DFT results

a-InGaZnO4, Ga atom (bonded to 4 O; 3.24 Å from the defect) at interstitial H (charge +1; as a hydroxyl; nearest metals Ga at 2.4 Å, Ga at 2.5 Å, Zn at 2.7 Å, Ga at 3.0 Å and Ga at 3.1 Å) / HSE06 on r2SCAN geometries (remark: such values missed their lab check; a learned potential made the glass) / quadrupole coupling C_Q of ⁷¹Ga: 11.0 MHz